- Mn2V2C3 (space group R-3m): PBEsol magnetic moment 0.0 μB/atom
- BiNi2Mg (space group P-3): r2SCAN+rVV10 (remark: the magnetic order is undecided) magnetic moment 0.2 μB/atom
- Mo3GaN5 (space group Cm): r²SCAN magnetic moment 0.0 μB/atom
- AuPtAgO2 (space group P2/m): r²SCAN (remark: the magnetic order is undecided) magnetic moment 0.0 μB/atom
- Ga2SiS5 (space group Imm2): r2SCAN+rVV10 magnetic moment 0.0 μB/atom
- AuHfTiO5 (space group Cmmm): r2SCAN+U magnetic moment 0.0 μB/atom
- Mn2PmGe2 (space group I4/mmm): r²SCAN (remark: 4f moments left out) magnetic moment 0.0 μB/atom
- RhFeZr2 (space group Fm-3m): r²SCAN magnetic moment 0.3 μB/atom
- Ga2MnSi3 (space group Cmmm): r²SCAN (remark: the magnetic order is undecided) magnetic moment 0.0 μB/atom
- CoMn4 (space group R-3m): r²SCAN magnetic moment 0.0 μB/atom
- AlLaSr (space group P2/m): r²SCAN magnetic moment 0.0 μB/atom
- AlZn4AgNi4 (space group P4/m): r2SCAN+rVV10 magnetic moment 0.0 μB/atom
- Sc2SrS4 (space group P21/m): r²SCAN magnetic moment 0.0 μB/atom
- Zn2Ba3O5 (space group C2/m): r²SCAN magnetic moment 0.0 μB/atom
- CrSeI (space group P3m1): r2SCAN+rVV10 (remark: the magnetic order is undecided) magnetic moment 1.0 μB/atom
- Au2O3Se3S (space group C2/m): r2SCAN+rVV10 magnetic moment 0.0 μB/atom